DFT results

HSE06 on r²SCAN+rVV10 geometries predicts that a free-standing (010) film of 2 cation layers cut from polar orthorhombic (Pca21) ZrO2 (polar axis c, in-plane lattice relaxed, with areas as cut, bare) (remark: not checked against measurements) has an energy of the parent bulk crystal relative to the bulk monoclinic (P21/c) phase of 62.7 meV per cation.
rev-vdW-DF2 predicts that an ordered monolayer of the thiol C6H6S (R-SH → RS* + H*, R = phenyl, H* on a surface anion) on clean (001) surface of monoclinic WO3 (surface density 1.84 molecules per nm², 1 in each cell) (remark: this kind of calculation missed its lab check; such tilts were far too large; protons moved, so the layer isn't quite the equation's product) has a chain tilt with respect to the substrate normal of 56 deg.
transition-state theory on PBEsol with r²SCAN+rVV10's prefactor predicts that a N monomer on Pt(111) (remark: the same calculation in r2SCAN+rVV10 missed its lab check on barriers) has a k_hop per path along the easiest direction (T = 25 °C) of 0.039 s⁻¹, a k_hop per path along the easiest direction (T = 100 °C) of 30 s⁻¹, a k_hop per path along the easiest direction (T = 250 °C) of 61000 s⁻¹ and a k_hop per path along the easiest direction (T = 400 °C) of 4.2e+06 s⁻¹.
ωB97M-V//ωB97X-D3(BJ) gives the gas-phase dissociation SnH2(NMe3)⁺ → SnH(NMe3) + H⁺ (remark: not checked against measurements) a dissociation energy (T = 0 K) of 9.25 eV.